First-principles data

Within r2SCAN meta-GGA, AgBaNpO5 (space group C2/c) is found to have an effective mass of holes at an angle of 5° to [101] of 2.4 m_0, a m_h* (∥ b) of 5.8 m_0 and an effective mass of holes at an angle of 8° to [10−1] of 6.1 m_0. Within r2SCAN+rVV10, Cs2CeTb2Se6 (space group C2/m) is found to have a hole eff. mass (a direction) of 0.85 m_0, a m_h* (∥ b) of 1.0 m_0 and an out-of-plane hole effective mass (⊥ ab) of 27 m_0. Within r2SCAN+rVV10, AtTeY (space group Pmmn) is found to have a hole eff. mass (a direction) of 0.26 m_0, a m_h* (∥ b) of 0.59 m_0 and an effective hole mass along the crystallographic c axis of 3.4 m_0. Within r2SCAN+rVV10, AgITe3 (space group Pmna) is found to have an effective hole mass along the crystallographic c axis of 0.64 m_0, a m_h* (∥ b) of 1.5 m_0 and a hole eff. mass (a direction) of 2.0 m_0. Na2Mg2WO6 (space group C2/m) was studied in r2SCAN meta-GGA, where its effective mass of holes at an angle of 10° to [101] equals 3.3 m_0, its m_h* (∥ b) equals 5.1 m_0 and its effective mass of holes at an angle of 5° to [10−1] equals 8.0 m_0. Within r2SCAN meta-GGA, KS2Sc (space group P6_3/mmc) is found to have an ab-plane hole mass of 0.56 m_0. Within r2SCAN meta-GGA, Ag2Ba2F7 (space group C2/m) is found to have an effective mass of holes at an angle of 9° to [10−1] of 6.4 m_0, a m_h* (∥ b) of 8.1 m_0 and an effective hole mass along a direction tilted 23° from the normal to the a–b plane of 16 m_0. Within r2SCAN+rVV10, magnesium indium sulfide (space group I-42m) is found to have an ab-plane hole mass of 0.95 m_0 and an effective hole mass along the crystallographic c axis of 1.5 m_0.